Calculated properties

According to DFT-r2SCAN, AgCu₂AsTe₄ (I4̄2m) (+0.8% (001) biaxial strain) has a cell volume per atom of 28 A^3/atom.
According to DFT-HSE06, CdAlAsO (Pca21) has a highest Γ-point phonon frequency of the simulation cell of 684.7 cm⁻¹.
According to DFT-PBEsol, Ti₆BAs₂ (P6̄2m) (lattice fixed to that of Ti₆BP₂) has a ρ_ph(300 K) in the ab plane of 67.69 micro-ohm cm, a phonon contribution to the c-axis resistivity at 300 K of 12.05 micro-ohm cm, an electron-phonon coupling strength λ of 0.124 and an electron MFP at 300 K of 11.48 nm.
At the DFT-r2SCAN level, the barium zinc silver germanide BaZn₂AgGe (I4mm) shows a density ρ of 6.689 g/cm³, an average nearest-neighbour interatomic distance of 2.784 Å, a unit-cell edge length a of 4.437 Å, a c of 11.31 Å and a mean Zn-site bond distance (CN = 4) of 2.639 Å.
According to DFT-PBEsol, V2WTa2 (R-3m) has a DOS within ~0.2 eV of E_F of 1.272 states/eV per atom, a G_Hill of 57.72 GPa, a Hill Young's modulus E_H of 159.3 GPa, a C11 of 291.1 GPa, a C12 of 180.4 GPa and a C13 of 187.0 GPa.
At the DFT-r2SCAN level, SiN₂ (Pa3̄) (+1% [111] uniaxial strain) (remark: without LO-TO splitting) shows a highest-frequency Γ mode without LO–TO splitting of 1014 cm⁻¹.
According to DFT-r2SCAN, the yttrium carbide Y₃C (R3̄c) (lattice fixed to that of Y₃O) (remark: doubtful) has a bulk resistivity at room temperature of 247 micro-ohm cm.
According to DFT-HSE06, Y₆C₃Se₂S (C2/m) (at 1.5 GPa) has a lowest zone-centre optic mode frequency (negative when imaginary) of 126.0 cm⁻¹.
At the PET-OMat-S (machine-learned potential) level, V₂Au intermetallic (C2/m) (remark: without LO-TO splitting) shows a highest-frequency Γ mode without LO–TO splitting of 282 cm⁻¹.
At the AM05 level, Ta₃Mo₅ intermetallic (P4̄m2) shows a DOS within ~0.2 eV of E_F of 0.535 states/eV per atom.
At the SevenNet-l3i5 (machine-learned potential) level, Ge₂N₂O (I4/mmm) (remark: doubtful: the cell is unstable against strain in DFT) shows a C11 of 159.8 GPa, a C12 of 199.1 GPa, a C13 of 61.81 GPa, a C33 of 233.6 GPa and a C44 of 32.31 GPa.
At the DFT-PBEsol level, the calcium tin fluoride Ca₃SnF₂ (Cmcm) (+1.6% (001) biaxial strain) shows a cell volume per atom of 23 A^3/atom.
At the DFT-HSE06 level, Ti₂Pt₂GeSi (P4̄m2) shows a computed E_gap of 1.7 eV.
According to DFT-PBEsol, Au₅Ag intermetallic (P2/m) has a computed E_gap of 0.0 eV.
At the PBEsol+DMFT level, the zirconium ruthenium palladium silicide Zr₂Ru₃PdSi₃ (Amm2) shows a largest paramagnetic-state d-shell local moment at long times of 0.146 μ_B, a highest instantaneous on-site magnetic moment of the d electrons of 1.479 μ_B and a m*/m_band of 1.103.
At the r2SCAN+SOC level, CaScAu₂Ga₂ intermetallic (P3̄m1) (at 8 GPa) shows a computed E_gap of 0.0 eV.